Computed values

- HgWF₆ (space group R-3): HSE06, on r2SCAN's cells HSE06 bandgap deformation potential dE_g/dlnV 1.58 eV
- Rb₄Tl₄ZnO₅ (space group I-4): HSE06, on r2SCAN+rVV10's cells HSE06 bandgap deformation potential dE_g/dlnV 3.23 eV, pressure derivative of the HSE06 energy gap -205.0 meV per GPa
- ordered K₀.₅Na₀.₅Se (space group P6₃/mmc): HSE06 under pressure (with r2SCAN+rVV10's cells and pressures) HSE06 bandgap deformation potential dE_g/dlnV 0.15 eV, derivative of the minimum direct HSE06 bandgap with respect to ln V 0.15 eV
- Cs2AgTaSe4 (space group C2): HSE06 under pressure (with r2SCAN's cells and pressures) HSE06 bandgap deformation potential dE_g/dlnV 0.31 eV, derivative of the minimum direct HSE06 bandgap with respect to ln V 0.40 eV
- vacancy-ordered double perovskite Cs₂PtBr₆: HSE06 under pressure (with r2SCAN+rVV10's cells and pressures) HSE06 bandgap deformation potential dE_g/dlnV 2.35 eV, derivative of the minimum direct HSE06 bandgap with respect to ln V 2.28 eV
- TlCdI₃ (space group R3c): HSE06 under pressure (with r2SCAN+rVV10's cells and pressures) HSE06 bandgap deformation potential dE_g/dlnV -2.75 eV, derivative of the minimum direct HSE06 bandgap with respect to ln V -2.41 eV
- KTl₃Cl₄ (space group Pm-3m): HSE06, on r2SCAN+rVV10's cells HSE06 bandgap deformation potential dE_g/dlnV 4.47 eV, pressure derivative of the HSE06 energy gap -187.5 meV per GPa
- Cs₂SeBr₆ (space group Fm-3m): HSE06 under pressure (with r2SCAN+rVV10's cells and pressures) HSE06 bandgap deformation potential dE_g/dlnV 2.56 eV, derivative of the minimum direct HSE06 bandgap with respect to ln V 1.60 eV
- Sr₄SiI₄ (space group C2/m): HSE06, on r2SCAN's cells HSE06 bandgap deformation potential dE_g/dlnV 3.41 eV, pressure derivative of the HSE06 energy gap -222.0 meV per GPa
- CsRbSe (space group Pnma): HSE06 under pressure (with r2SCAN+rVV10's cells and pressures) HSE06 bandgap deformation potential dE_g/dlnV -3.92 eV, derivative of the minimum direct HSE06 bandgap with respect to ln V -3.92 eV
- Na₃AlAs₂ (space group Ibam): HSE06 under pressure (with r2SCAN's cells and pressures) HSE06 bandgap deformation potential dE_g/dlnV -4.20 eV, derivative of the minimum direct HSE06 bandgap with respect to ln V -3.86 eV
- CaP₃ (space group P-1): HSE06 under pressure (with r2SCAN's cells and pressures) HSE06 bandgap deformation potential dE_g/dlnV 4.04 eV, derivative of the minimum direct HSE06 bandgap with respect to ln V 4.04 eV